Simulation summary

amorphous Ga2O3, 72 Ga atoms, undefected host, quenched structure no. 6 | r²SCAN (remark: not checked against measurements; a learned potential made the glass) | mean initial-state Ga 1s binding-energy shift (of the 37 bonded to 4 O, relative to the mean of all) 0.08 eV | mean initial-state Ga 1s binding-energy shift (of the 31 bonded to 5 O, relative to the mean of all) -0.06 eV | mean initial-state Ga 1s binding-energy shift (of the 4 bonded to 6 O, relative to the mean of all) -0.29 eV